Crystal	Case	Method	Remark	Result
surface-bound SiClOCH$_{3}$ on (210)-oriented HfSi (silicon termination, axial lengths b < c < a)	-	rev-vdW-DF2	-	shortest O–Hf bond length between adsorbate and surface 2.31 Å; shortest Si–Hf bond length between adsorbate and surface 2.55 Å; shortest silicon-silicon bond from adsorbate to surface 2.85 Å; shortest Cl–Hf bond length between adsorbate and surface 2.72 Å; length of the C–H bond in the adsorbed state 1.10 Å; length of the C–O bond in the adsorbed state 1.45 Å
In-Ga-O in the amorphous phase (In:Ga at. ratio 3:1)	O atom (bonded to 4 In; 3.16 Å from the defect) at an O vacancy holding one H (charge -1; as H on metal; the missing O was bonded to 4 In; nearest metals In at 2.0 Å, In at 2.3 Å, In at 2.3 Å, In at 2.3 Å and In at 3.6 Å)	r2SCAN meta-GGA	such values missed their lab check; a learned potential made the glass; it may ionize in a larger cell; metals trap two of the electrons, and in HSE06 such forms are almost never as stable as charge +1	electric quadrupole coupling constant C_Q of the O-17 nucleus -3.49 MHz; asymmetry η$_{Q}$ of the quadrupole coupling tensor 0.31